Simulation summary

Crystal & Space group & Functional & Electronic density of states at the Fermi level N(E$_{F}$) [per eV per atom] \\
\hline
Pd$_{6}$Y$_{2}$Ge & P$\bar{3}$m1 & r2SCAN meta-GGA & 0.40 \\
Ga$_{4}$MoTi$_{3}$ & Pmn2$_{1}$ & r2SCAN meta-GGA & 0.55 \\
Ti$_{2}$P & P$\bar{6}$2m & r2SCAN meta-GGA & 0.90 \\
CaLaAgSi3 & Fmmm & r2SCAN meta-GGA & 0.41 \\
RuFe$_{2}$Si & Pmmm & r2SCAN meta-GGA & 0.42 \\
Ti12In3Al & P4/mmm & r2SCAN meta-GGA & 0.71 \\
ScNiIrSn & F-43m & r2SCAN meta-GGA & 0.45 \\
Ga$_{2}$InTe$_{4}$ & I$\bar{4}$2m & r²SCAN+rVV10 & 0.34 \\
Ir$_{5}$MnHf$_{6}$ & Immm & r2SCAN meta-GGA & 0.68 \\
CaLaCu2Ga2 & P-3m1 & r2SCAN meta-GGA & 0.81 \\
Sn$_{4}$Cu$_{9}$La & I4/mcm & r2SCAN meta-GGA & 0.23 \\
Sc3RuPt2Ge3 & Amm2 & r2SCAN meta-GGA & 0.49 \\
CdPd$_{2}$Ce$_{2}$ & P4/mbm & r2SCAN meta-GGA & 0.86 \\
Pb$_{3}$Sr$_{5}$ & I4/mcm & r2SCAN meta-GGA & 0.23 \\
AlCr$_{4}$Hf & F$\bar{4}$3m & r2SCAN meta-GGA & 1.05 \\
Pt$_{2}$TiMg & P4/mmm & r2SCAN meta-GGA & 0.36 \\
nickel diphosphide & Pnnm & r2SCAN meta-GGA & 0.19 \\
PdNi$_{3}$Ti$_{2}$ZrAs$_{4}$ & Pm & r2SCAN meta-GGA & 0.17 \\
CdPdPr & P$\bar{6}$2m & r2SCAN meta-GGA & 0.68 \\
Sc2Mg3Zr & P4/mmm & r2SCAN meta-GGA & 0.76 \\
Sr8CoFe7O24 & Pm-3m & r²SCAN+U & 0.12 \\
Mo$_{2}$WTi$_{3}$B$_{4}$ & Amm2 & r2SCAN meta-GGA & 0.34 \\
AlMnY$_{2}$C & P4/mmm & r2SCAN meta-GGA & 0.39 \\
Cu2CrTe4 & I-42m & r²SCAN+rVV10 & 0.40 \\
VTi$_{3}$Ge$_{2}$C$_{2}$ & P3m1 & r2SCAN meta-GGA & 0.44 \\
Al$_{9}$Mg$_{2}$Sr & R$\bar{3}$m & r2SCAN meta-GGA & 0.44 \\
ZnIr$_{3}$Y$_{2}$ & R$\bar{3}$m & r2SCAN meta-GGA & 0.64 \\
SnPdTe & Pca2$_{1}$ & r2SCAN meta-GGA & 0.17 \\
Pd$_{6}$LaSb$_{3}$ & P1 & r2SCAN meta-GGA & 0.45 \\
GaCo$_{2}$Mg$_{3}$ & Fd$\bar{3}$m & r2SCAN meta-GGA & 0.40 \\
YPd2Al9 & I41/amd & r2SCAN meta-GGA & 0.39 \\
IrNiScSi$_{3}$ & I4/mmm & r2SCAN meta-GGA & 0.34 \\